{"compound": "B2 IrAl", "system": "[110] axis strained uniaxially by +2%", "method": "GGA-PBEsol", "volume [Å³/atom]": 13.5}
{"compound": "TiWMoCo5", "space_group": "Amm2", "method": "GGA-PBEsol", "density [g/cm³]": 10.85, "mean distance to the nearest neighbour [Å]": 2.457, "lattice constant a [Å]": 4.146, "lattice constant b [Å]": 5.173, "lattice constant c [Å]": 8.884, "mean distance from the Ti site to its 12 nearest neighbours [Å]": 2.584}